Computed values

DFT (LDA) predicts that LiCuCl2 [R-3m] (at 12 GPa) has a mean electron mass of 0.40 m_e.